- monoclinic Sn4Cu2Y3 (C2/m, no. 12): r²SCAN mean Bader charge (Y) 1.58 e, mean Bader charge (Cu) -0.43 e, mean Bader charge (Sn) -0.97 e
- NdNi9In2 (P4/mbm): r²SCAN electrons per atom (filled shells, Nd 5d) 2.5, band centre from the Fermi level (filled shells, Nd 5d) -2.80 eV, electrons per atom (filled shells, Ni 3d) 8.8, band centre from the Fermi level (filled shells, Ni 3d) -2.07 eV, electrons per atom (filled shells, In 5s) 1.2, band centre from the Fermi level (filled shells, In 5s) -6.69 eV
- orthorhombic GaZnNi (Amm2, no. 38): r²SCAN unscreened plasma energy of free electrons 6.26 eV, least unscreened plasma energy over polarisations 5.23 eV, lowest plasmon 14.06 eV, plasmonic quality −ε1/ε2 at 633 nm 0.27, sunlight absorbed by an opaque piece 39 %, daylight through a 10 nm film 45 %
- orthorhombic IrRhCa2Ge2 (Ibam, no. 72), 193Ir Mössbauer resonance: r²SCAN isomer shift against Ir metal (Ir) -0.28 mm/s
- orthorhombic Sn4Rh3Sr2 (Fmmm, no. 69): r²SCAN field gradient Vzz (Sr) 5.19 ×10²¹ V/m², field gradient's asymmetry (Sr) 0.48, quadrupole coupling size (Sr) 38.2 MHz, highest NQR line (Sr) 6.26 MHz, field gradient Vzz (Sn) -15.8 ×10²¹ V/m², field gradient's asymmetry (Sn) 0.25
- Pd2PtGa2 (Cmc21): r²SCAN plasma frequency 4.42 eV, rms Fermi velocity 6.00 ×10⁵ m/s, resistivity times mean free path 16.3 ×10⁻¹⁶ Ω m², lowest plasma frequency 4.01 eV, highest plasma frequency 4.86 eV, resistivity times mean free path along best axis 13.9 ×10⁻¹⁶ Ω m²
- rhombohedral WAc2NaO6 (R-3, no. 148): r2SCAN+U field gradient Vzz (Na) 0.84 ×10²¹ V/m², field gradient's asymmetry (Na) 0.00, quadrupole coupling size (Na) 2.10 MHz, highest NQR line (Na) 1.05 MHz, field gradient Vzz (Ac) 22.6 ×10²¹ V/m², field gradient's asymmetry (Ac) 0.00
- orthorhombic Sr3TeS2 (Immm, no. 71): r2SCAN+rVV10 distance to the next valence band 0.24 eV